Calculated properties

Task: estimate the r²SCAN+U result for rhombohedral Li3Ni3IO8 (space group R-3m).
Answer: mean atomic spin moment of nickel including its induced spin density 2 μB

Q: What does r²SCAN+U+rVV10 give for orthorhombic (NH4)2TiF5 (space group Pnma)?
A: The mean atomic spin moment of titanium including its induced spin density is 1 μB.

Task: estimate the r²SCAN+U result for Na2FeInO4 (space group P2/m).
Answer: mean atomic spin moment of iron including its induced spin density 5 μB

Q: What does r²SCAN give for orthorhombic ZrFeAl4 (space group Pmma) (remark: With all its spins parallel, the crystal lies 16 meV per spin above this order in r2SCAN, which is far less than in the model. So its spins don't follow the model, and none of these values can be relied on)?
A: The mean atomic spin moment of iron including its induced spin density is 0.63 μB.

Task: estimate the r²SCAN result for cubic CaCu3Rh4O12 (space group Im-3).
Answer: mean atomic spin moment of rhodium including its induced spin density 0.25 μB

Task: estimate the r²SCAN+rVV10 result for C8H11FeO5 (space group P21/m).
Answer: mean atomic spin moment of iron including its induced spin density 5 μB

Q: What does r²SCAN+U+rVV10 give for orthorhombic C3H8CoN2O6 (space group P2_12_12_1)?
A: The mean atomic spin moment of cobalt including its induced spin density is 3 μB.

Q: What does r²SCAN give for orthorhombic Mg3CrN3 (space group Cmcm)?
A: The mean atomic spin moment of chromium including its induced spin density is 1 μB.

Task: estimate the r²SCAN+U result for tetragonal SrCoF4 (space group I4_1/a).
Answer: mean atomic spin moment of cobalt including its induced spin density 3 μB

Q: What does r²SCAN give for hexagonal TaCoNi4 (space group P6/mmm)?
A: The mean atomic spin moment of cobalt including its induced spin density is 1.22 μB.

Q: What does r²SCAN give for La2NiCoO6 (space group P21/c)?
A: The mean atomic spin moment of nickel including its induced spin density is 1.67 μB and the mean atomic spin moment of cobalt including its induced spin density is 1.32 μB.

Task: estimate the r²SCAN+U result for CaAg2CoF6 (space group P21/c).
Answer: mean atomic spin moment of cobalt including its induced spin density 3 μB

Q: What does r²SCAN give for monoclinic Sr2ZnRhO6 (space group P2_1/c)?
A: The mean atomic spin moment of rhodium including its induced spin density is 2.9 μB.

Task: estimate the r²SCAN+U result for triclinic KNiH9C2O10 (space group P-1).
Answer: mean atomic spin moment of nickel including its induced spin density 2 μB

Q: What does r²SCAN give for monoclinic MnMo2S4 (space group C2/m)?
A: The mean atomic spin moment of manganese including its induced spin density is 4.61 μB and the mean atomic spin moment of molybdenum including its induced spin density is 0.44 μB.

Q: What does r²SCAN+U give for EuAg2Te2 (space group P-3m1)?
A: The mean atomic spin moment of europium including its induced spin density is 6.98 μB.

Task: estimate the r²SCAN+rVV10 result for monoclinic AgTiF6 (space group C2/m).
Answer: mean atomic spin moment of silver including its induced spin density 1 μB

Q: What does r²SCAN give for LiAlCr4S8 (space group F-43m)?
A: The mean atomic spin moment of chromium including its induced spin density is 3 μB.

Q: What does r²SCAN give for B19 TiPd (space group Pmma)?
A: The mean atomic spin moment of titanium including its induced spin density is 0.92 μB.

Task: estimate the r²SCAN+U result for orthorhombic MnWO4 (manganese(II) tungstate) (space group Cmcm).
Answer: mean atomic spin moment of manganese including its induced spin density 5 μB

Task: estimate the r²SCAN result for tetragonal ScRh4PdGa2 (space group P4/mmm).
Answer: mean atomic spin moment of rhodium including its induced spin density 0.22 μB and mean atomic spin moment of palladium including its induced spin density 0.33 μB

Q: What does r²SCAN+U give for Ca2FeTeO6 (space group P-1)?
A: The mean atomic spin moment of iron including its induced spin density is 4 μB.

Q: What does r²SCAN give for monoclinic BaMnSe3 (space group C2/c)?
A: The mean atomic spin moment of manganese including its induced spin density is 2.94 μB.

Task: estimate the r²SCAN+U result for monoclinic CrTiF6 (space group C2/m).
Answer: mean atomic spin moment of chromium including its induced spin density 3 μB and mean atomic spin moment of titanium including its induced spin density 1 μB

Q: What does r²SCAN+U give for trigonal NaCrVCl6 (space group P-31c)?
A: The mean atomic spin moment of chromium including its induced spin density is 3 μB and the mean atomic spin moment of vanadium including its induced spin density is 3 μB.

Task: estimate the r²SCAN+U result for monoclinic Ba3Ti2VO9 (space group C2/m).
Answer: mean atomic spin moment of vanadium including its induced spin density 1 μB

Q: What does r²SCAN give for cubic Sc4CoAl (space group F-43m)?
A: The mean atomic spin moment of cobalt including its induced spin density is 0.31 μB.

Task: estimate the r²SCAN result for orthorhombic ZrVCr (space group Imma).
Answer: mean atomic spin moment of vanadium including its induced spin density 0.55 μB and mean atomic spin moment of chromium including its induced spin density 1.76 μB

Task: estimate the r²SCAN+U+rVV10 result for triclinic TlAg2MoCl8 (space group P-1).
Answer: mean atomic spin moment of molybdenum including its induced spin density 3 μB

Task: estimate the r²SCAN+U+rVV10 result for trigonal Tl3CdMn2Cl9 (space group P-3m1).
Answer: mean atomic spin moment of manganese including its induced spin density 5 μB

Task: estimate the r²SCAN+U result for In3CrF6 (space group P4/mnc).
Answer: mean atomic spin moment of chromium including its induced spin density 3 μB

Task: estimate the r²SCAN+U result for cubic BaSrNiWO6 (space group F-43m).
Answer: mean atomic spin moment of nickel including its induced spin density 2 μB